First-principles data

Q: What does r2SCAN meta-GGA give for lithium metaborate (LiBO$_{2}$) in I-42d?
A: The electronic permittivity is 2.81, the lowest optical vibration at Γ is 307 cm⁻¹ and the highest vibration at Γ, with the longitudinal shift is 1211 cm⁻¹.

Q: What does HSE06 hybrid DFT give for BaZn(O$_{2}$)$_{2}$ in F222?
A: The electronic permittivity is 3.25, the lowest optical vibration at Γ is 48 cm⁻¹ and the highest vibration at Γ, with the longitudinal shift is 951 cm⁻¹.

Q: What does r2SCANh give for gallium orthovanadate (GaVO$_{4}$) in C2/m?
A: The electronic permittivity is 4.71, the lowest optical vibration at Γ is 103 cm⁻¹, the highest vibration at Γ, with the longitudinal shift is 1090 cm⁻¹, the static birefringence is 3.94 and the lowest polar vibration is 137 cm⁻¹.

Q: What does HSE06 hybrid DFT give for TaO(AsO$_{4}$) in Pnma?
A: The electronic permittivity is 3.27, the lowest optical vibration at Γ is -45 cm⁻¹ and the highest vibration at Γ, with the longitudinal shift is 1099 cm⁻¹.

Q: What does HSE06 hybrid DFT give for Li$_{3}$LaTi$_{2}$Nb$_{2}$O$_{12}$ in Pn-3?
A: The electronic permittivity is 5.26, the lowest optical vibration at Γ is -106 cm⁻¹ and the highest vibration at Γ, with the longitudinal shift is 865 cm⁻¹.

Task: estimate the HSE06 hybrid DFT result for ZnTi$_{3}$O$_{7}$ in Cc.
Answer: electronic permittivity 5.46, lowest optical vibration at Γ 95 cm⁻¹ and highest vibration at Γ, with the longitudinal shift 880 cm⁻¹

Task: estimate the r2SCAN0 result for caesium metagermanate (Cs$_{2}$GeO$_{3}$) in Cmcm.
Answer: electronic permittivity 2.72, lowest optical vibration at Γ 56 cm⁻¹ and highest vibration at Γ, with the longitudinal shift 896 cm⁻¹

Q: What does r2SCAN meta-GGA give for Ba$_{3}$SiO in P6$_{3}$/m?
A: The electronic permittivity is 12.00, the lowest optical vibration at Γ is 54 cm⁻¹, the highest vibration at Γ, with the longitudinal shift is 368 cm⁻¹ and the mean frequency of the polar vibrations is 108 cm⁻¹.

Q: What does r2SCAN meta-GGA give for Rb$_{3}$HgO(PO$_{4}$) in Cm?
A: The electronic permittivity is 2.32, the lowest optical vibration at Γ is 30 cm⁻¹ and the highest vibration at Γ, with the longitudinal shift is 1101 cm⁻¹.

Task: estimate the r2SCAN meta-GGA result for TiSi$_{5}$O$_{12}$ in C2.
Answer: electronic permittivity 2.58, lowest optical vibration at Γ 46 cm⁻¹ and highest vibration at Γ, with the longitudinal shift 1225 cm⁻¹

Q: What does PBEsol+U, on the structure from r2SCAN+rVV10 give for MnSb$_{2}$S$_{4}$ in R-3m?
A: The electronic permittivity is 13.29.

Q: What does HSE06 hybrid DFT give for Sr$_{2}$TiTa$_{2}$MoO$_{12}$ in P3?
A: The electronic permittivity is 3.74, the lowest optical vibration at Γ is 37 cm⁻¹ and the highest vibration at Γ, with the longitudinal shift is 856 cm⁻¹.

Task: estimate the HSE06 hybrid DFT result for GeB$_{2}$As$_{4}$O$_{11}$ in C2.
Answer: electronic permittivity 2.80, lowest optical vibration at Γ 42 cm⁻¹ and highest vibration at Γ, with the longitudinal shift 1460 cm⁻¹

Q: What does r2SCAN0 give for CsYHf2O6 in P-4?
A: The electronic permittivity is 2.98, the lowest optical vibration at Γ is 42 cm⁻¹ and the highest vibration at Γ, with the longitudinal shift is 748 cm⁻¹.

Q: What does HSE06, on the structure from r2SCAN+U give for NiWO(PO$_{4}$)$_{2}$ in Pnma?
A: The electronic permittivity is 3.16.

Q: What does HSE06 hybrid DFT give for CaGe$_{2}$(BO$_{3}$)$_{2}$ in R-3?
A: The electronic permittivity is 3.05, the lowest optical vibration at Γ is 77 cm⁻¹ and the highest vibration at Γ, with the longitudinal shift is 1381 cm⁻¹.

Q: What does r2SCAN meta-GGA give for ordered Ga$_{0.75}$Al$_{0.25}$N in Cm?
A: The electronic permittivity is 5.07, the lowest optical vibration at Γ is 152 cm⁻¹, the highest vibration at Γ, with the longitudinal shift is 796 cm⁻¹ and the mean frequency of the polar vibrations is 564 cm⁻¹.

Task: estimate the r2SCAN meta-GGA result for Pb$_{3}$SbF$_{9}$ in P4/nmm.
Answer: electronic permittivity 3.12

Task: estimate the r2SCAN meta-GGA result for wurtzite magnesium telluride.
Answer: electronic permittivity 4.95, lowest optical vibration at Γ 42 cm⁻¹ and highest vibration at Γ, with the longitudinal shift 288 cm⁻¹

Task: estimate the r2SCANh result for Zn2I3Cl3 in C2.
Answer: electronic permittivity 3.63, lowest optical vibration at Γ 37 cm⁻¹ and highest vibration at Γ, with the longitudinal shift 310 cm⁻¹

Task: estimate the r2SCANh result for 15R-zinc monosulfide in R3m.
Answer: electronic permittivity 5.15, lowest optical vibration at Γ 50 cm⁻¹ and highest vibration at Γ, with the longitudinal shift 348 cm⁻¹
In the lab, ZnS (zinc blende, F-43m) shows an electronic permittivity of 5.1.

Q: What does r2SCAN0 give for La$_{3}$Re$_{5}$O$_{22}$ in R-3?
A: The electronic permittivity is 3.20, the lowest optical vibration at Γ is -68 cm⁻¹ and the highest vibration at Γ, with the longitudinal shift is 1149 cm⁻¹.

Task: estimate the r2SCAN meta-GGA result for PbGeTe$_{2}$ in R3m.
Answer: electronic permittivity 29.10

Task: estimate the r2SCANh result for ZnGeTe$_{2}$ in I-42d.
Answer: electronic permittivity 10.22, lowest optical vibration at Γ 18 cm⁻¹ and highest vibration at Γ, with the longitudinal shift 184 cm⁻¹

Q: What does HSE06, on the structure from r2SCAN+U give for SrV$_{10}$O$_{15}$ in Cmce?
A: The electronic permittivity is 7.02.

Task: estimate the r2SCANh result for TaNbO$_{5}$ in Cc.
Answer: electronic permittivity 5.07 and lowest optical vibration at Γ 94 cm⁻¹

Task: estimate the r2SCAN meta-GGA result for V2WO8 in Pmmn.
Answer: electronic permittivity 5.55

Task: estimate the HSE06, on the structure from r2SCAN+U result for pseudobrookite iron(III) titanate.
Answer: electronic permittivity 5.18

Q: What does r2SCANh give for YAgO$_{2}$ in R-3m?
A: The electronic permittivity is 4.33, the lowest optical vibration at Γ is 90 cm⁻¹ and the highest vibration at Γ, with the longitudinal shift is 656 cm⁻¹.

Task: estimate the HSE06 hybrid DFT result for YTiRuO$_{6}$ in P2/c.
Answer: electronic permittivity 5.33, lowest optical vibration at Γ 85 cm⁻¹, highest vibration at Γ, with the longitudinal shift 782 cm⁻¹, static birefringence 2.37 and lowest polar vibration 89 cm⁻¹

Task: estimate the r2SCANh result for ZnMo$_{3}$O$_{7}$ in R3.
Answer: electronic permittivity 7.14, lowest optical vibration at Γ 183 cm⁻¹ and highest vibration at Γ, with the longitudinal shift 843 cm⁻¹

Q: What does r2SCANh give for GeNb$_{2}$O$_{5}$S in Cc?
A: The electronic permittivity is 6.48, the lowest optical vibration at Γ is 75 cm⁻¹ and the highest vibration at Γ, with the longitudinal shift is 934 cm⁻¹.